[r2SCAN] tetragonal LaNb2Ir2 (space group I4/mmm): average volume per atom = 21.3 Å³ per atom
[r2SCAN + SOC] orthorhombic LaVO3 (space group Imma): orbital magnetic moment of vanadium with spins along the a axis = -0.031 μ_B, V orbital moment for magnetization along the c axis = -0.029 μ_B